DFT results

formula; space group; system; theory; remark; base-10 logarithm of the mass-action constant for pair formation at 100 °C (dilute solution, concentrations per host atom); base-10 logarithm of the mass-action constant for pair formation at 400 °C (dilute solution, concentrations per host atom)
Cu; No. 225; Al_Cu + O_i defect complex, periodic simulation cell of 108 sites; PBEsol on rescaled r2SCAN geometries; "not checked against measurements; only an order of magnitude, with no vibrational entropy"; 9.5; 5.6
Al; No. 225; Co_Al + O_i defect complex, periodic simulation cell of 108 sites; RPBE on rescaled r2SCAN geometries; "not checked against measurements; takes r2SCAN's k-mesh correction, which is too large for this functional; too high if the lone guest has a lower state with a moment; may not be converged with the k-mesh; only an order of magnitude, with no vibrational entropy"; 2.0; 1.7
Mo; No. 229; Al-F complex (substitutional Al and off-center substitutional F on two Mo sites), periodic simulation cell of 108 sites; RPBE on rescaled r2SCAN geometries; "not checked against measurements; may include binding to the vacancy beside F; may not be converged with the k-mesh; only an order of magnitude, with no vibrational entropy"; 4.1; 2.7
Ir; No. 225; pair formed by an off-center O_Ir substitutional defect and an interstitial H atom, periodic simulation cell of 108 sites; PBEsol on rescaled r2SCAN geometries; "not checked against measurements; may include binding to the vacancy beside O; only an order of magnitude, with no vibrational entropy"; 12.7; 7.3